Task: estimate the r²SCAN+rVV10 result for NF2 on clean Cu(111) (non-dissociative adsorption, θ = 1.14 nm⁻²).
Answer: shortest N-Cu bond length between adsorbate and surface 1.95 Å and maximum adsorption-induced F–N bond length change 0.109 Å